Calculated properties

Calculations on Cr2Ir3 [P-3m1] with r2SCAN yield an incompressibility of 261 GPa.